Formula & Space group & Method & Result \\
\hline
In3Sb & P63/mmc & r2SCAN+rVV10 & N(E$_{F}$) including spin-orbit coupling 0.29 per eV per atom \\
CuMn$_{3}$La$_{2}$Ge$_{4}$ & P$\bar{4}$m2, tetragonal & r2SCAN meta-GGA & shear modulus μ 55.4 GPa; Young's modulus (Y) 136 GPa; Poisson's ratio 0.23; mass density 6.84 g/cc; bulk modulus under hydrostatic loading 83.7 GPa; universal anisotropy index A^U 0.16 \\
LaNaCsF$_{5}$ & C2/c, monoclinic & HSE06 hybrid DFT & computed energy band gap 8.03 eV \\
CoCsF$_{4}$ & I4/mcm, tetragonal & r2SCAN+U & largest spin magnetic moment in an atom-centered sphere 3.08 Bohr magnetons; average spin splitting within 1 eV below the valence band maximum 0.010 eV; splitting between spin-up and spin-down bands averaged over the bottom 1 eV of empty states 0.004 eV; energy of the lowest competing magnetic order relative to the lowest altermagnetic order 0.3 meV per magnetic atom \\
In$_{2}$DyTlCl$_{6}$ & R3, rhombohedral & r2SCAN+rVV10 & average volume per atom 30.1 Å^3/atom \\
RaSr4Cl10 & R-3m & r2SCAN+rVV10 & energy spacing of the two uppermost valence bands 0.06 eV \\
C$_{11}$H$_{10}$BrN$_{3}$O & P$\bar{1}$, triclinic & r2SCAN+rVV10 & average volume per atom 10.0 Å^3/atom \\
ScGeTe$_{3}$ & P2$_{1}$/m, monoclinic & r2SCAN+rVV10 & average net Bader charge per Sc atom 1.66 e; average net Bader charge per Ge atom 0.47 e; average net Bader charge per Te atom -0.71 e \\